{"compound": "Zn₄Ge₅As₆Te", "space_group": "F4̄3m, #216", "method": "r²SCAN", "bulk modulus [GPa]": 65}